DFT results

We ran B2GP-PLYP-D3(BJ)//ωB97X-D3(BJ) on the gas-phase dissociative electron attachment e⁻ + PdOBr → PdBr + O⁻ (remark: not checked against measurements) and found that its 0 K thermochemical threshold energy is 0.92 eV.
We ran PBE0-D3(BJ)//ωB97X-D3(BJ) on the gas-phase EI fragmentation pathway Se(SH)₂ + e⁻ → [Se(SH)]⁺ + SH + 2e⁻ (remark: not checked against measurements; a ground state's spin is unsure) and found that its 0 K thermochemical threshold energy is 11.24 eV.
We ran PBE0-D3(BJ)//ωB97X-D3(BJ) on the gas-phase dissociative electron attachment e⁻ + MoCp(NO) → Mo(NO) + Cp⁻ (remark: not checked against measurements; a ground state's spin is unsure) and found that its 0 K thermochemical threshold energy is 1.77 eV.
We ran r2SCAN-D4//ωB97X-D3(BJ) on the gas-phase dissociative ionization e⁻ + GaMe(OSiH3) → GaMe⁺ + SiH3O + 2 e⁻ (remark: not checked against measurements) and found that its 0 K thermochemical threshold energy is 10.93 eV.
We ran ωB97M-V//ωB97X-D3(BJ) on the gas-phase dissociative ionization e⁻ + TaCl2Br2 → TaClBr2 + Cl⁺ + 2 e⁻ (remark: not checked against measurements; a ground state's spin is unsure) and found that its 0 K thermochemical threshold energy is 17.43 eV.
We ran B2GP-PLYP-D3(BJ)//ωB97X-D3(BJ) on the gas-phase electron-impact dissociative ionization IrBr₄ + e⁻ → Br⁺ + IrBr₃ + 2e⁻ (remark: not checked against measurements; a ground state's spin is unsure) and found that its 0 K thermochemical threshold energy is 13.70 eV.
We ran B2GP-PLYP-D3(BJ)//ωB97X-D3(BJ) on the gas-phase ion-pair formation e⁻ + Pd(allyl) → Pd⁺ + allyl⁻ + e⁻ (remark: not checked against measurements) and found that its 0 K thermochemical threshold energy is 9.62 eV.
When the gas-phase ion-pair formation e⁻ + CF3NO → CF2NO⁺ (much stretched) + F⁻ + e⁻ (parent molecule: trifluoronitrosomethane) is calculated with PBE0-D3(BJ)//ωB97X-D3(BJ) (remark: not checked against measurements; a ground state's spin is unsure; DFT may falsely share the charge between the ion's pieces), the 0 K thermochemical threshold energy is 10.68 eV.
We ran B2GP-PLYP-D3(BJ)//ωB97X-D3(BJ) on the gas-phase dissociative ionization e⁻ + SbPhCl2 → SbCl2⁺ + Ph + 2 e⁻ (remark: not checked against measurements) and found that its 0 K thermochemical threshold energy is 11.29 eV.
We ran ωB97M-V//ωB97X-D3(BJ) on the gas-phase ion-pair formation e⁻ + SiH2=NH → SiHNH⁺ (rearranged) + H⁻ + e⁻ (parent molecule: silanimine) (remark: not checked against measurements) and found that its 0 K thermochemical threshold energy is 8.42 eV.
We ran ωB97M-V//ωB97X-D3(BJ) on the gas-phase dissociative ionization e⁻ + NiCp(OH) → Ni(OH)⁺ + Cp + 2 e⁻ (remark: not checked against measurements) and found that its 0 K thermochemical threshold energy is 11.78 eV.
When the gas-phase dissociative electron attachment e⁻ + ZrCl3(acac) → ZrCl3⁻ + acac (acac: acetylacetonato) is calculated with B2GP-PLYP-D3(BJ)//ωB97X-D3(BJ) (remark: not checked against measurements; a ground state's spin is unsure; spin-contaminated), the 0 K thermochemical threshold energy is 4.08 eV.
We ran r2SCAN-D4//ωB97X-D3(BJ) on the gas-phase ion-pair formation e⁻ + SbEt → Sb⁻ + C2H5⁺ + e⁻ (remark: not checked against measurements) and found that its 0 K thermochemical threshold energy is 9.01 eV.
We ran PBE0-D3(BJ)//ωB97X-D3(BJ) on the gas-phase dissociative ionization e⁻ + Cu(NEtMe) → Cu⁺ + NEtMe + 2 e⁻ (remark: not checked against measurements) and found that its 0 K thermochemical threshold energy is 9.73 eV.
When the gas-phase dissociative ionization e⁻ + SiCpMe2 → SiMe2⁺ + Cp + 2 e⁻ is calculated with PBE0-D3(BJ)//ωB97X-D3(BJ) (remark: not checked against measurements), the 0 K thermochemical threshold energy is 9.72 eV.
When the gas-phase EI fragmentation PbOF₂ + e⁻ → [PbOF]⁺ + F + 2e⁻ is calculated with PBE0-D3(BJ)//ωB97X-D3(BJ) (remark: not checked against measurements; a ground state's spin is unsure), the 0 K thermochemical threshold energy is 11.96 eV.
When the gas-phase ion-pair formation e⁻ + Mo(iPrCp)2H → Mo(iPrCp)2⁺ + H⁻ + e⁻ is calculated with B2GP-PLYP-D3(BJ)//ωB97X-D3(BJ) (remark: not checked against measurements), the 0 K thermochemical threshold energy is 7.86 eV.
When the gas-phase dissociative ionization e⁻ + HfCl3(NEt2) → HfCl2(NEt2) + Cl⁺ + 2 e⁻ is calculated with r2SCAN-D4//ωB97X-D3(BJ) (remark: not checked against measurements), the 0 K thermochemical threshold energy is 18.35 eV.
When the gas-phase dissociative ionization e⁻ + dmp → CH2NMe2 + C2H4⁺ + 2 e⁻ (parent molecule: 3-dimethylaminopropyl radical) is calculated with B2GP-PLYP-D3(BJ)//ωB97X-D3(BJ) (remark: not checked against measurements), the 0 K thermochemical threshold energy is 10.85 eV.
When the gas-phase dissociative ionization e⁻ + IrMe(CO)2 → IrMe(CO)⁺ + CO + 2 e⁻ is calculated with B2GP-PLYP-D3(BJ)//ωB97X-D3(BJ) (remark: not checked against measurements), the 0 K thermochemical threshold energy is 10.20 eV.
When the gas-phase EI fragmentation SiHFBr + e⁻ → [SiFBr]⁺ + H + 2e⁻ is calculated with B2GP-PLYP-D3(BJ)//ωB97X-D3(BJ) (remark: not checked against measurements), the 0 K thermochemical threshold energy is 11.64 eV.
When the gas-phase dissociative ionization e⁻ + SiH2(NMe2) → SiH(NMe2)⁺ + H + 2 e⁻ is calculated with ωB97M-V//ωB97X-D3(BJ) (remark: not checked against measurements), the 0 K thermochemical threshold energy is 10.14 eV.
We ran PBE0-D3(BJ)//ωB97X-D3(BJ) on the polar dissociation of an isolated Ni(OAc)₂ molecule to Ni(OAc)⁺ and OAc⁻ by electron impact (remark: not checked against measurements; a ground state's spin is unsure) and found that its 0 K thermochemical threshold energy is 8.89 eV.
When the gas-phase dissociative electron attachment e⁻ + Sb(vinyl)Cl2 → SbCl2 + C2H3⁻ is calculated with PBE0-D3(BJ)//ωB97X-D3(BJ) (remark: not checked against measurements), the 0 K thermochemical threshold energy is 2.23 eV.
We ran ωB97M-V//ωB97X-D3(BJ) on the gas-phase dissociative electron attachment e⁻ + Sn(vinyl)4 → Sn(vinyl)3 + C2H3⁻ (remark: not checked against measurements) and found that its 0 K thermochemical threshold energy is 2.57 eV.
When FeBr(g) + e⁻ → Fe(g) + Br⁻(g) is calculated with ωB97M-V//ωB97X-D3(BJ) (remark: not checked against measurements; a ground state's spin is unsure), the 0 K thermochemical threshold energy is -0.58 eV.
When the gas-phase dissociative ionization e⁻ + Cu(NMe2) → Cu + NMe2⁺ + 2 e⁻ is calculated with PBE0-D3(BJ)//ωB97X-D3(BJ) (remark: not checked against measurements; a ground state's spin is unsure; the ion is taken intact, though it has a lower isomer), the 0 K thermochemical threshold energy is 10.38 eV.
We ran ωB97M-V//ωB97X-D3(BJ) on the gas-phase dissociative ionization e⁻ + SiH3(hfac) → SiH3⁺ + hfac + 2 e⁻ (hfac: hexafluoroacetylacetonato) (remark: not checked against measurements) and found that its 0 K thermochemical threshold energy is 12.15 eV.
When the reaction Ti(O)H(g) + e⁻ → TiH⁻(g) + O(g) is calculated with PBE0-D3(BJ)//ωB97X-D3(BJ) (remark: not checked against measurements), the 0 K thermochemical threshold energy is 6.18 eV.
We ran B2GP-PLYP-D3(BJ)//ωB97X-D3(BJ) on the gas-phase dissociative ionization e⁻ + RuCp → Ru + Cp⁺ + 2 e⁻ (remark: not checked against measurements; an atom's spin-orbit lowering may be too small) and found that its 0 K thermochemical threshold energy is 11.61 eV.
When the gas-phase ion-pair formation e⁻ + Mo(C6H6)(CO)2 → Mo(C6H6)(CO)⁻ + CO⁺ + e⁻ is calculated with ωB97M-V//ωB97X-D3(BJ) (remark: not checked against measurements), the 0 K thermochemical threshold energy is 15.49 eV.
We ran CCSD(T)//ωB97X-D3(BJ) on the gas-phase dissociative ionization e⁻ + SiCl2(OiPr) → SiCl2 + OiPr⁺ (rearranged) + 2 e⁻ (remark: not checked against measurements) and found that its 0 K thermochemical threshold energy is 8.83 eV.